Simulation summary

| compound | symmetry | case | method | remark | result |
|---|---|---|---|---|---|
| gaseous TiF3(OH) | - | name: trifluoro(hydroxo)titanium | binary-encounter-Bethe (BEB) theory on Hartree-Fock orbitals with an ωB97M-V threshold | not checked against measurements; Hartree-Fock's electronic state may differ from DFT's | ionization rate constant K_iz for Maxwellian electrons at T_e = 2 eV 1.7e-17 m³/s; ionization rate constant K_iz for Maxwellian electrons at T_e = 3 eV 2.7e-16 m³/s; ionization rate constant K_iz for Maxwellian electrons at T_e = 5 eV 3.3e-15 m³/s; ionization rate constant K_iz for Maxwellian electrons at T_e = 10 eV 2.7e-14 m³/s |
| Ag | Fm3̄m, no. 225 | substitutional rhenium atom | r2SCAN | it's magnetic in only some functionals | defect relaxation volume (216-site supercell) -1.6 Å3; minimum interatomic distance between the defect atom and Ag 2.88 angstrom; net atomic charge of the Re defect atom from Bader analysis 0.19 e; μ_Re of the defect atom (local, > 0 if aligned with the cell moment) 2.15 μ_B |